Simulation summary

We ran DFT (PBEsol) on CuIn2AsSe2 (space group I-4m2) and found that its min. optical phonon freq. at Γ (imag. as negative) is 44.98 cm⁻¹.